## Hf2Zr3S10 (space group I4/mmm)
TPSS results
DOS near E_F (about ±0.4 eV): 0.191 states/eV per atom

## PbGe2SnTe5 (space group P3m1), P3m1 order with 30% unlike pairs
rev-vdW-DF2 results
DOS near E_F (about ±0.4 eV): 0.509 states/eV per atom
total energy with respect to the P3m1 configuration with 20% unlike-atom pairs: 2.095 meV/atom

## Tl-2201 (space group Cmce)
DFT-PBE results
DOS near E_F (about ±0.4 eV): 0.133 states/eV per atom

## Ge3 Ti5 (space group P6_3/mcm), +2% isotropic strain within the (0001) plane
DFT (LDA) results
DOS near E_F (about ±0.4 eV): 0.735 states/eV per atom